We ran r2SCAN+rVV10 on a Cl atom (in BCl2; bonded to B; one of 2 alike) of the adsorbed product of the step Si-H* + BCl3 → Si-BCl2* + HCl on Si0.5Ge0.5(100)-(2×1), with one H on each dimer atom (coverage 0.82 per nm²) (remark: one random arrangement of the alloy; the product may have lower forms) and found that its bond length Cl-B is 1.75 Å and its height above the adsorbate-free surface's top heavy atom is 3.0 Å.